| crystal | space group | system | functional | remark | result |
|---|---|---|---|---|---|
| monoclinic Ga2O3 | C2/m | β-gallia-type structure, axes b < c < a, β = 104°, in hydrostatic tension | r2SCAN | past the first instability in r2SCAN | stiffness of the softest long-wavelength acoustic wave (at 4% mean linear strain) -10.4 GPa; stiffness of the softest long-wavelength acoustic wave (at 4.5% mean linear strain) -4.9 GPa |
| CH3F(ads) on PtSi(011) (b < a < c setting) with outermost Si layer | - | - | detailed balance with unit sticking on optB88-vdW//rev-vdW-DF2 | the same calculation in rev-vdW-DF2 missed its lab check on binding energies | log10 of the desorption rate constant in s⁻¹ (200 °C) 11.6; log10 of the desorption rate constant in s⁻¹ (300 °C) 11.9; log10 of the desorption rate constant in s⁻¹ (400 °C) 12.0 |
| cubic CoAl | Pm-3m | suspended (110)-oriented film, 0.4 nm in thickness,, 2 atomic layers, 300 K, current along [1-10] | RPBE on rescaled PBEsol geometries | not checked against measurements; functionals differ widely on its moments | ballistic conductance per width (Fermi level shifted by -0.2 eV) 7.69 G₀/nm; ballistic conductance per width (Fermi level shifted by -0.1 eV) 7.26 G₀/nm; ballistic conductance per width (Fermi level shifted by +0.1 eV) 7.46 G₀/nm; ballistic conductance per width (Fermi level shifted by +0.2 eV) 7.17 G₀/nm |
| cubic RhSi | P213 | free-standing [111] nanowire (d = 0.75 nm), 28 atoms per repeat, as Rh14Si14, 300 K, current along the wire | RPBE on rescaled r2SCAN geometries | not checked against measurements; partly reconstructed from the ideal cut; gapped, so only thermal carriers conduct and the value is very unsure | ballistic conductance 0.212 G₀; ballistic conductance per cross-sectional area 0.0361 ×10¹⁵ S/m²; ratio to the bulk's ballistic conductance per area 0.344; ratio to the bulk's conductivity (at the same constant relaxation time) 0.115 |
| gas-phase reaction Ta(NMe2)5 → Ta(NMe2)4 + NMe2 | - | - | a collision-limit estimate on PBE0-D3(BJ) | not checked against measurements | log10 of an upper bound on the high-pressure rate constant in s⁻¹ (200 °C) -7.9; log10 of an upper bound on the high-pressure rate constant in s⁻¹ (300 °C) -3.0; log10 of an upper bound on the high-pressure rate constant in s⁻¹ (400 °C) 0.5 |
| vacancy of Se in free-standing monolayer WSe2 (2H) under 2% biaxial compression | - | - | dielectric-dependent range-separated hybrid r2SCAN | such values missed their lab check | transition level above valence band (0/-1) 2.04 eV; transition level below conduction band (0/-1) 0.63 eV; transition level relative to the vacuum level (0/-1) -3.66 eV |
| the reaction cyclo[CH2CH2CH2CHCHCH]* → chd* + H* on N/Ti-terminated TiN(100) | - | chd: 1,3-cyclohexadiene | rev-vdW-DF2 | not checked against measurements | reaction energy (each species adsorbed separately) 1.11 eV |
| gas-phase dissociative ionization e⁻ + GeH3(NEt2) → GeH2(NEt2)⁺ + H + 2 e⁻ | - | - | r2SCAN-D4//ωB97X-D3(BJ) | not checked against measurements | thermochemical threshold energy at 0 K 9.56 eV |
| cleavage of the RuF2(NH2)–F bond in gas-phase RuF3(NH2) | - | - | CCSD(T)//ωB97X-D3(BJ) | not checked against measurements; a ground state's spin is unsure | bond dissociation energy at 0 K 3.55 eV |
| gas-phase reaction BH(NMe2)2 → BH(NMe2) + NMe2 | - | - | ωB97M-V//PBE0-D3(BJ) | not checked against measurements | bond dissociation enthalpy at 298 K 475.0 kJ/mol; Gibbs energy of reaction at 298 K and 1 bar 417 kJ/mol; Gibbs energy of reaction at 500 K and 1 bar 377 kJ/mol; Gibbs energy of reaction at 700 K and 1 bar 338 kJ/mol |
| Rh–Te pair (neutral atoms, isolated) | - | lowest electronic state found, the interaction energy over the bare nuclei's repulsion | scalar-relativistic r2SCAN | not checked against measurements | screening function (1.4 Å apart) 0.00181; screening function (1.5 Å apart) 0.00119; screening function (1.6 Å apart) 0.000745; screening function (1.8 Å apart) 0.000211; screening function (2 Å apart) -5.23e-05; screening function (2.2 Å apart) -0.000176 |
| Si | - | Ag_Si, charge -1, spin 1, about C3v symmetry, nucleus: Si with 3 Si at 2.32 Å and 1 Ag at 2.41 Å, 2.41 Å from the atom with the most spin | r2SCAN on HSE06 geometries | the ground state is unsure | net spin on the atom (in its Voronoi cell) 0.012 electrons |